Computed values

compound	case	functional	outer atoms move out from slab middle (Ca) [Å]	outer atoms move out from slab middle (O) [Å]
anti-Ruddlesden-Popper Ca4P2O(101) slab	terminated by a half layer of CaO, with Ca beneath	r2SCAN meta-GGA	0.00	-0.07